{"compound": "BaSrPd₂Zn₂", "space_group": "P3̄m1", "system": "Sr_Ba× defect, 24-atom cell, from the pure elements", "method": "r2SCAN", "formation enthalpy [eV]": 0.0}
{"compound": "orthorhombic CoSe2", "space_group": "Pnnm", "system": "Mg substituting for Co, 1 in 8", "method": "r2SCAN", "near-Fermi-level density of states (DOS, window half-width ≈ 0.4 eV) [states/eV per atom]": 0.676}